First-principles data

Within r2SCAN on r2SCAN+rVV10 geometries, a C atom (bonded to 3 H and N; one of 2 alike) of intact adsorbed HNMe2 on pristine α-Al2O3(0001) (coverage = 0.73/nm2) is found to have a Bader charge of C (ground state) of 0.28 e, a Bader charge of C (with the core hole, counting its charge) of -0.81 e and an adsorbate's gain of Bader electrons with the core hole (which overstates the charge transfer) of 0.08.
Within r2SCAN on r2SCAN+rVV10 geometries, a C atom (in C3H6O2; bonded to 2 O and C, and to C of the surface) of reacted EtCOOH (turned into C4H9O2 (with CH3 from the slab, on Si)) on trimethylsilylated α-cristobalite SiO2(101) (2.4 OSiMe3/nm², 2.4 OH/nm²) (coverage = 0.61/nm2) (remark: one of several forms of this termination; other products may be lower) is found to have a Bader charge of C (ground state) of 1.03 e, a Bader charge of C (with the core hole, counting its charge) of -0.05 e and an adsorbate's gain of Bader electrons with the core hole (which overstates the charge transfer) of 0.63.
Within DFT (r2SCAN), the V_Al–C complex in OsAl in #221 (C with 4 Os and 1 Al neighbors) is found to have a Bader charge of C of -0.95 e and a Bader volume of C of 9.1 Å³.
Within r2SCAN on r2SCAN+rVV10 geometries, a C atom (in C3H7Cl2Si; bonded to 2 H, C and Si) of reacted Si(nPr)Cl3 (split into C3H7Cl2Si (on Ru) and Cl (on Ru)) on bare Ru(0001) (coverage 0.99 per nm²) (remark: other products may be lower) is found to have a Bader charge of C (ground state) of -0.67 e, a Bader charge of C (with the core hole, counting its charge) of -1.36 e and an adsorbate's gain of Bader electrons with the core hole (which overstates the charge transfer) of 0.70.
A C atom (in C4H12N2Sn; bonded to 3 H and N; one of 4 alike) of reacted Sn(NMe2)4 (split into C4H12N2Sn (on Mo) and 2 × C2H6N (on Mo)) on bare Mo(110) (coverage 0.89 per nm²) was studied in r2SCAN on r2SCAN+rVV10 geometries (remark: other products may be lower), where its Bader charge of C (ground state) equals 0.38 e and its range of the initial-state C 1s shifts over the like atoms (highest less lowest) equals 0.48 eV.
Within r2SCAN on r2SCAN+rVV10 geometries, a C atom (bonded to 3 H and N; one of 6 alike) of intact adsorbed HfCp(NMe2)3 on OH-terminated m-HfO2(-111) (terminal OH: 2.3 nm⁻², bridging OH: 2.3 nm⁻²) (coverage = 0.76/nm2) is found to have a Bader charge of C (ground state) of 0.24 e, a Bader charge of C (with the core hole, counting its charge) of -0.83 e, an adsorbate's gain of Bader electrons with the core hole (which overstates the charge transfer) of 0.12 and a range of the initial-state C 1s shifts over the like atoms (highest less lowest) of 0.36 eV.
A C atom (bonded to F, and to 3 Ir of the surface) of intact adsorbed CF on clean Ir(111) (coverage = 0.98/nm2) was studied in r2SCAN on r2SCAN+rVV10 geometries, where its Bader charge of C (ground state) equals 0.33 e, its Bader charge of C (with the core hole, counting its charge) equals -0.23 e and its adsorbate's gain of Bader electrons with the core hole (which overstates the charge transfer) equals 1.27.
A C atom (in C2F3O2; bonded to 3 F and C) of reacted CF3COOH (split into C2F3O2 (on Zr) and H (on O)) on surface-hydroxylated m-ZrO2(-111) (4.5 OH_br/nm²) (coverage = 0.75/nm2) was studied in r2SCAN on r2SCAN+rVV10 geometries (remark: other products may be lower; less sure, as electrons probably drifted into a level that the hole pulls down), where its Bader charge of C (with the core hole, counting its charge) equals 0.91 e and its adsorbate's gain of Bader electrons with the core hole (which overstates the charge transfer) equals 0.15.
A C atom (bonded to 2 H, C and Zn, and to Ru of the surface; one of 2 alike) of intact adsorbed ZnEt2 on bare RuAl(110) (coverage 1.00 per nm²) was studied in r2SCAN on r2SCAN+rVV10 geometries (remark: at best metastable, as a reacted form is lower), where its Bader charge of C (ground state) equals -0.35 e, its Bader charge of C (with the core hole, counting its charge) equals -1.13 e and its adsorbate's gain of Bader electrons with the core hole (which overstates the charge transfer) equals 0.62.
Within r2SCAN on r2SCAN+rVV10 geometries, a C atom (bonded to 3 H and C) of gaseous ethanol (EtOH) (one molecule in free space) is found to have a Bader charge of C (ground state) of 0.05 e and a Bader charge of C (with the core hole, counting its charge) of -1.10 e.
A C atom (bonded to 3 F and C; one of 2 alike) of intact adsorbed hexafluoroacetylacetone (enol) on bare Si(100), with buckled dimers (p(2×2)) (coverage 0.85 per nm²) was studied in r2SCAN on r2SCAN+rVV10 geometries, where its Bader charge of C (ground state) equals 1.86 e and its range of the initial-state C 1s shifts over the like atoms (highest less lowest) equals 0.06 eV.
Within r2SCAN on r2SCAN+rVV10 geometries, a C atom (bonded to H and 2 C, and to N of the surface; C-C 1.46 to 1.57 Å, C-surface N 1.54 Å) of intact adsorbed aniline on clean β-Si3N4(0001) surface (coverage = 0.67/nm2) (remark: the surface is metastable, as it has a lower form) is found to have a Bader charge of C (ground state) of 0.33 e, a Bader charge of C (with the core hole, counting its charge) of -0.74 e and an adsorbate's gain of Bader electrons with the core hole (which overstates the charge transfer) of 0.68.
Within r2SCAN on r2SCAN+rVV10 geometries, a C atom (in C3H7Cl2Si; bonded to 3 H and C) of reacted Si(nPr)Cl3 (split into C3H7Cl2Si (on Cu) and Cl (on Cu)) on clean Cu(111) (coverage = 1.14/nm2) (remark: other products may be lower; the hole is probably overscreened in this small cell; a charge-transfer final state, so the main line may lie higher) is found to have a Bader charge of C (with the core hole, counting its charge) of -1.12 e and an adsorbate's gain of Bader electrons with the core hole (which overstates the charge transfer) of 0.52.
A C atom (in C3H10AlN; bonded to 3 H and N; one of 3 alike) of reacted AlH3(NMe3) (split into C3H11AlN (on Co and Si) and H (on Co)) on bare CoSi2(111), ending in a Si-Co-Si trilayer (coverage 0.91 per nm²) was studied in r2SCAN on r2SCAN+rVV10 geometries (remark: other products may be lower), where its Bader charge of C (ground state) equals 0.23 e and its range of the initial-state C 1s shifts over the like atoms (highest less lowest) equals 0.35 eV.
Within r2SCAN on r2SCAN+rVV10 geometries, a C atom (bonded to 3 H and C) of intact adsorbed EtCOOH on clean TiN(100) surface (coverage = 0.86/nm2) (remark: at best metastable, as a reacted form is lower) is found to have a Bader charge of C (ground state) of 0.04 e.
A C atom (bonded to O and W, and to O of the surface) of intact adsorbed W(CO)6 on bare, unpassivated amorphous InGaZnO4 (coverage = 0.86/nm2) was studied in r2SCAN on r2SCAN+rVV10 geometries (remark: one small patch, and a learned potential made the glass; a bond of the surface opens), where its Bader charge of C (ground state) equals 1.28 e.
A C atom (bonded to 3 H and Si; one of 2 alike) of gaseous dichlorodimethylsilane (SiMe2Cl2) (one molecule in free space) was studied in r2SCAN on r2SCAN+rVV10 geometries, where its Bader charge of C (ground state) equals -0.69 e and its Bader charge of C (with the core hole, counting its charge) equals -1.41 e.
A C atom (bonded to H and 2 C; one of 4 alike) of gaseous 1,5-cyclooctadiene (cod) (one molecule in free space) was studied in r2SCAN on r2SCAN+rVV10 geometries, where its Bader charge of C (ground state) equals -0.07 e, its Bader charge of C (with the core hole, counting its charge) equals -1.20 e and its range of the initial-state C 1s shifts over the like atoms (highest less lowest) equals 0.06 eV.
Within r2SCAN on r2SCAN+rVV10 geometries, a C atom (bonded to 3 H and N; one of 6 alike) of intact adsorbed SiH(NMe2)3 on clean NiAl(110) surface (coverage = 1.08/nm2) (remark: at best metastable, as a reacted form is lower; the hole is probably overscreened in this small cell) is found to have a Bader charge of C (with the core hole, counting its charge) of -0.82 e and an adsorbate's gain of Bader electrons with the core hole (which overstates the charge transfer) of 0.41.
Within r2SCAN on r2SCAN+rVV10 geometries, a C atom (bonded to H and 2 C) of intact adsorbed aniline on clean Co(0001) (coverage = 1.19/nm2) is found to have a Bader charge of C (ground state) of -0.16 e, a Bader charge of C (with the core hole, counting its charge) of -1.23 e and an adsorbate's gain of Bader electrons with the core hole (which overstates the charge transfer) of 0.85.
A C atom (in C5H7O2; bonded to O and 2 C; one of 2 alike) of reacted acetylacetone (enol) (split into C5H7O2 (on Ga) and H (on O)) on bare β-Ga2O3(010) (coverage 0.73 per nm²) was studied in r2SCAN on r2SCAN+rVV10 geometries (remark: the surface is metastable, as it has a lower form; other products may be lower), where its Bader charge of C (ground state) equals 0.72 e.
an extra C atom in amorphous TiSi (in one cell, at the highest saddle of the easiest endless path, with nearby atoms Si 1.87, Si 1.93, Ti 2.01, Ti 2.05, Ti 2.39 Å away) was studied in DFT (r2SCAN) (remark: a learned potential made the glass), where its Bader charge of C equals -2.28 e, its rough partial volume of C equals 8.1 Å³ and its largest displacement of a host atom (one of Ti) equals 0.47 Å.
A C atom (bonded to 3 H and B, and to Rh of the surface; one of 3 alike) of intact adsorbed BMe3 on clean Rh(111) (coverage = 1.01/nm2) was studied in r2SCAN on r2SCAN+rVV10 geometries, where its Bader charge of C (ground state) equals -0.73 e, its Bader charge of C (with the core hole, counting its charge) equals -1.37 e and its adsorbate's gain of Bader electrons with the core hole (which overstates the charge transfer) equals 0.57.
The point defect Y_Si in 4H-SiC (4H polytype, charge -1, on the Si site with 4 C at 1.88 to 1.89 Å, atom: C with 3 Si at 1.81 to 1.82 Å and 1 Y at 2.22 Å, 2.2 Å from the defect) was studied in DFT (r2SCAN), where its Bader charge of C (ground state) equals -2.67 e and its change in the Bader charge of C (from the perfect crystal) equals 0.06 e.